First-principles data

formula; symmetry; functional; result
ZnMoN₂; No. 186; r²SCAN; "elastic constant C11 454 GPa; elastic constant C12 149 GPa; elastic constant C13 111 GPa; elastic constant C33 673 GPa; elastic constant C44 71.6 GPa"
LaZnAl; No. 12; r²SCAN; "elastic constant C11 115 GPa; elastic constant C12 26.0 GPa; elastic constant C13 23.9 GPa; elastic constant C22 117 GPa; elastic constant C23 35.1 GPa; elastic constant C33 110 GPa"
Ag3Au3In; P63/m; r²SCAN; "elastic constant C11 162 GPa; elastic constant C12 107 GPa; elastic constant C13 85.9 GPa; elastic constant C33 168 GPa; elastic constant C44 20.9 GPa"
Ti₃V₄Mo₂; No. 12; r²SCAN; "elastic constant C44 42.4 GPa; elastic constant C55 56.5 GPa; elastic constant C66 56.1 GPa; elastic constant C15 12.1 GPa; elastic constant C25 8.5 GPa; elastic constant C35 -13.1 GPa"
C₅H₁₀Cl₃MoO₂; No. 2; r²SCAN+rVV10; "elastic constant C24 -1.5 GPa; elastic constant C25 0.6 GPa; elastic constant C26 1.3 GPa; elastic constant C34 0.5 GPa; elastic constant C35 -2.4 GPa; elastic constant C36 -0.6 GPa"
BaRhSn; No. 12; r²SCAN; "elastic constant C11 49.5 GPa; elastic constant C12 27.5 GPa; elastic constant C13 13.8 GPa; elastic constant C22 90.1 GPa; elastic constant C23 20.8 GPa; elastic constant C33 59.7 GPa"
cesium tetrathiomolybdate; No. 62; r²SCAN+rVV10; "elastic constant C44 7.3 GPa; elastic constant C55 9.5 GPa; elastic constant C66 8.5 GPa"
MgHf₂Zn₃; No. 123; r²SCAN; "elastic constant C11 123 GPa; elastic constant C12 82.1 GPa; elastic constant C13 77.1 GPa; elastic constant C33 110 GPa; elastic constant C44 75.7 GPa; elastic constant C66 60.9 GPa"
Y₂Au₂Zn₃; No. 12; r²SCAN; elastic constant C46 -7.4 GPa
Ta₄Fe₂N; No. 227; r²SCAN; "elastic constant C11 433 GPa; elastic constant C12 145 GPa; elastic constant C44 127 GPa"
NiCu3; I4/mmm; r²SCAN; "elastic constant C11 231 GPa; elastic constant C12 143 GPa; elastic constant C13 163 GPa; elastic constant C33 218 GPa; elastic constant C44 111 GPa; elastic constant C66 93.6 GPa"
RbMn(CN)₃; No. 14; r²SCAN; elastic constant C46 2.7 GPa